Calculated properties

r²SCAN predicts that La₃Ga₃Ge (Imm2) has a relative change in magnetic moment per unit volumetric strain, (dM/M)/(dV/V) of 1.22 and an incompressibility K of 59.6 GPa.

r²SCAN gives TiTa₃ (P4/mmm) a relative change in magnetic moment per unit volumetric strain, (dM/M)/(dV/V) of 8.61 and an incompressibility K of 160 GPa.

r²SCAN gives Y₁₂Co₆Ag (Im3̄) a relative change in magnetic moment per unit volumetric strain, (dM/M)/(dV/V) of 3.69 and an incompressibility K of 48.3 GPa.

r²SCAN gives EuCr₂As₂ (I4/mmm) a relative change in magnetic moment per unit volumetric strain, (dM/M)/(dV/V) of 0.28 and an incompressibility K of 60.9 GPa.

r²SCAN gives WFe₅Al₄ (P4/mmm) a relative change in magnetic moment per unit volumetric strain, (dM/M)/(dV/V) of 1.65 and an incompressibility K of 136 GPa.

r²SCAN gives SrSc5In3 (P63/mcm) a relative change in magnetic moment per unit volumetric strain, (dM/M)/(dV/V) of 0.31 and an incompressibility K of 57.2 GPa.

r²SCAN gives NiPd₅Zn₄ (P4/mmm) a relative change in magnetic moment per unit volumetric strain, (dM/M)/(dV/V) of 1.14 and an incompressibility K of 163 GPa.

r²SCAN predicts that Ba7Ca5 (C2/m) has a relative change in magnetic moment per unit volumetric strain, (dM/M)/(dV/V) of 0.25 and an incompressibility K of 10.5 GPa.

r²SCAN gives CuPdTeO₆ (C2/c) a relative change in magnetic moment per unit volumetric strain, (dM/M)/(dV/V) of 0.05 and an incompressibility K of 104 GPa.

r²SCAN predicts that MnIrGe (P6̄2m) has a relative change in magnetic moment per unit volumetric strain, (dM/M)/(dV/V) of 0.40 and an incompressibility K of 174 GPa.

r²SCAN gives Fe₂MnAl (I4mm) a relative change in magnetic moment per unit volumetric strain, (dM/M)/(dV/V) of 1.03 and an incompressibility K of 114 GPa.

r²SCAN gives Mo₅Mn₅Si₆ (Amm2) a relative change in magnetic moment per unit volumetric strain, (dM/M)/(dV/V) of 1.68 and an incompressibility K of 184 GPa.

r²SCAN gives Mn₄AlSnC₂ (P6̄m2) a relative change in magnetic moment per unit volumetric strain, (dM/M)/(dV/V) of 1.04 and an incompressibility K of 114 GPa.

r²SCAN gives MgFeRh₄Ga₂ (P4/mmm) a relative change in magnetic moment per unit volumetric strain, (dM/M)/(dV/V) of 0.31 and an incompressibility K of 195 GPa.

r²SCAN gives Ni5As (C2/m) a relative change in magnetic moment per unit volumetric strain, (dM/M)/(dV/V) of 4.84 and an incompressibility K of 195 GPa.

r²SCAN+rVV10 gives Ca₄P (Pm3̄m) a relative change in magnetic moment per unit volumetric strain, (dM/M)/(dV/V) of -0.35 and an incompressibility K of 30.0 GPa.